Simulation summary

According to SevenNet-0 (machine-learned potential), Sc₆Zn₂CO (space group Fm3̄m) has an elastic Debye temperature of 366.5 K.
According to GGA-PBEsol, ordered Hf₀.₂₅Zr₀.₇₅Au₂ (space group Immm) has an elastic Debye temperature of 207.3 K.
At the SevenNet-l3i5 (machine-learned potential) level, TaAu₄ (space group C2/m) (remark: doubtful: it relaxed to a cell whose proportions differ from the given one's by over 8%) shows an elastic Debye temperature of 119.6 K.
According to GGA-PBEsol, Ti₂Mo₂C₃N (space group Cmmm) has an elastic Debye temperature of 796.8 K.